DFT results

r2SCAN meta-GGA run on LaNi4Ge2 (R-3m) finished: real part of the dielectric constant at a wavelength of 633 nm = -4.0, Im(ε) at 633 nm = 14
r2SCAN shifted to the HSE06 gap run on Ba2DyNbO6 (Fm-3m) (remark: 4f levels left out) finished: long-wavelength index of refraction = 2.06, high-frequency relative permittivity = 4.23, refractive index n (λ = 589 nm) = 2.10, Abbe number V_d = 31, threshold energy for direct absorption of 1 per micrometer = 4.71 eV, calculated onset energy in excess of the band gap E_g = 0.22 eV
r2SCAN meta-GGA run on Ti4CrGa3 (I4/mmm) (remark: metallic, and in good metals electrons carry most of the heat) finished: Pugh ratio (K/G) = 3.28, v_l = 5.65 km/s, shear-wave speed c_s = 2.63 km/s, average sound velocity = 2.96 km/s, characteristic Debye temperature Θ = 357 K, minimum lattice thermal conductivity = 1.0 W/mK
r2SCAN meta-GGA run on orthorhombic Co2Ni (Cmcm) finished: ratio of absorption cross-section to particle volume for a small sphere suspended in water at wavelengths of 400 to 700 nm = 10 μm²/μm³, ratio of absorption cross-section to particle volume for a small sphere suspended in water at wavelengths of 700 to 1350 nm = 3.4 μm²/μm³
r2SCAN meta-GGA run on Bi2ZnTiO6 (I4mm) finished: ΔE_hull = 50 meV per atom, cohesive energy per atom = 4.72 eV per atom, density ρ = 7.82 g/cm³, formation enthalpy with spin-orbit coupling = -1.848 eV per atom
r2SCAN+rVV10 run on C14H15NO2 (P21) finished: E_form = -0.16 eV per atom
r2SCAN+U run on monoclinic Ca3YMn3O3(BO3)4 (Pm) finished: Bader partial charge averaged over Ca sites = 1.63 e, Bader partial charge averaged over Y sites = 2.30 e, Bader partial charge averaged over Mn sites = 1.85 e, Bader partial charge averaged over B sites = 2.41 e, Bader partial charge averaged over O sites = -1.49 e
r2SCAN meta-GGA run on monoclinic Sr2Ag2F7 (C2/m) finished: ΔE to next VB (same spin) = 0.04 eV
r2SCAN meta-GGA run on orthorhombic Ba5Ag2AuO (Cmc2_1) finished: EFG V_zz (O) = -0.89 ×10²¹ V/m², asymmetry parameter of the electric field gradient at O = 0.09, modulus of the oxygen nuclear quadrupole coupling e²Qq/h = 0.548 MHz, O NQR frequency ν_NQR (highest line) = 0.164 MHz
r2SCAN meta-GGA run on tetragonal Nd2Rh2In (P4/mbm) finished: Nd 5d electron count per atom (filled states) = 2.1, occupied Nd 5d band center relative to the Fermi level = -2.33 eV, Rh 4d electron count per atom (filled states) = 8.5, occupied Rh 4d band center relative to the Fermi level = -2.15 eV, In 5s electron count per atom (filled states) = 1.2, occupied In 5s band center relative to the Fermi level = -5.83 eV
r2SCAN+U run on triclinic Tl2Np3TeO12 (P-1) finished: Bader partial charge averaged over Tl sites = 0.82 e, Bader partial charge averaged over Np sites = 2.80 e, Bader partial charge averaged over Te sites = 3.46 e, Bader partial charge averaged over O sites = -1.13 e
r2SCAN+U run on SrNi2Sn2O7 (I4/mmm) finished: EFG V_zz (Sr) = -2.55 ×10²¹ V/m², asymmetry parameter of the electric field gradient at Sr = 0.01, modulus of the strontium nuclear quadrupole coupling e²Qq/h = 18.8 MHz, Sr NQR frequency ν_NQR (highest line) = 3.14 MHz, EFG V_zz (Ni) = 2.16 ×10²¹ V/m², asymmetry parameter of the electric field gradient at Ni = 0.01
r2SCAN+U run on PbCo(SeO3)2 (Pna21) finished: max. atomic-sphere spin moment m_s = 2.60 μB, mean spin-splitting energy over the uppermost 1 eV of the occupied bands = 0.010 eV, average spin splitting in the lowest 1 eV of unoccupied states = 0.010 eV, energy difference E_non-AM − E_AM between the most stable non-altermagnetic and altermagnetic orders = 0.2 meV per magnetic atom
r2SCAN meta-GGA run on orthorhombic SrMgCu2 (Pmmn) finished: intraband plasma frequency = 5.25 eV, √⟨v_F²⟩ = 7.22 ×10⁵ m/s, ρλ = 13.5 ×10⁻¹⁶ Ω m², minimum plasma frequency = 3.27 eV, ħω_p (max) = 6.32 eV, ρλ product along the best axis = 9.70 ×10⁻¹⁶ Ω m²
r2SCAN+U run on orthorhombic K2InMoF6 (Pmmn) finished: in-plane hole effective mass = 5.5 m_0, density-of-states mass m_d* for holes = 8.3 m_0, effective density of states in the valence band at room temperature = 6e+20 per cm³, ΔE to next VB (same spin) = 0.00 eV, energy separation between the spin-up and spin-down valence-band maxima = 0.48 eV
r2SCAN meta-GGA run on LaRhO3 (Cmcm) finished: Rh–O nearest-neighbor distance = 2.05 angstrom, La–O nearest-neighbor distance = 2.39 angstrom